First-principles data

formula	symmetry	case	functional	remark	result
Zr2Si	I4/mcm	Ta substituting for Zr, 6.25% Ta	PBEsol	-	cell parameter a 6.526 Å; c 5.253 Å; average distance from the dopant site to its 15 nearest neighbors 3.149 Å; relative variation of the volume per atom -1.252 %
Al2NP	Pmc21	-	PBE	-	calculated electronic band gap 0.56 eV
Hf<sub>6</sub>S<sub>10</sub>TeSe	-	freestanding sheet	PBEsol	doubtful	VBM depth below vacuum 5.79 eV
InAlPAs	R3m	germanium on the indium site, 1 in every 7 substituted	PBEsol+D3(BJ)	doubtful: it includes the strain energy of another functional's geometry	energy of substitution 0.87 eV